* (100) CdZn₂S₂Se surface (I4̄m2), 7.9 Å film: PBEsol+D3(BJ) CBM depth below vacuum 4.05 eV
* Co₂CrSi (Fm3̄m): PBE N(E) within ~0.4 eV of E_F 0.611 states/eV per atom, degree of spin polarisation around E_F 73.68 %, largest on-site spin moment 2.036 μB
* TeSe (P4/mmm): rev-vdW-DF2 (remark: doubtful) enthalpy of mixing ΔH_mix with respect to pure Cmmm tellurium and Cmmm selenium -39.11 meV/atom
* (101̄0) Co₃Cu₃Al₂ surface (R3̄m), 5.8 Å film: SevenNet-l3i5 (machine-learned potential) surface energy γ 1.91 J/m²
* Au₂CuSn₃ (P6₃/mcm), silver substitutional on copper, 16.7% Ag: PBEsol lattice parameter along the a axis 7.385 Å, lattice parameter c 5.404 Å, doped-site bond distance d_avg, averaged over the 8 nearest neighbours 2.775 Å, relative change in volume per atom 1.084 %
* MgCoGeO₄ (Imma), neutral germanium vacancy defect, 28-atom cell: r2SCAN M_tot per cell 0.000 μB, largest on-site spin moment 2.760 μB
* tsumoite (BiTe), neutral interstitial carbon atom, 36-atom cell: PBE+D3(BJ) largest atomic shift in the host crystal 0.677 Å
* (110) CoAgAl₂ surface (P4/mmm), 8.0 Å film: PBEsol magnetic moment 0.01 μB per atom
* GaS, ultrathin sheet: r2SCAN CBM depth below vacuum 3.75 eV
* (112̄0) PtCoO₂ delafossite surface, 8.4 Å film: PBEsol work function φ 4.74 eV
* (110) PtCu₂ surface (Immm), 10.9 Å film: MEAM (force field) surface energy γ 1.49 J/m²
* trigonal Se (P3₂21), bismuth substitutional, 3.7% Bi: LDA (remark: doubtful) M_tot per cell 0.175 μB, largest on-site spin moment 0.029 μB
* (112̄0) VN surface (P6₃mc), 5.9 Å film: PBEsol surface energy γ 1.73 J/m²
* (110) zinc-blende GaBi surface, 11.2 Å film: r2SCAN E_vac − E_VBM 4.11 eV
* HfMoN₂ (P6̄m2): PET-MAD-S 1.6 (machine-learned potential) mean atomic volume 10.6 Å³/atom
* Fe₃CoPdNi (P4mm): PBEsol lattice parameter along the a axis 2.629 Å, lattice parameter c 20.28 Å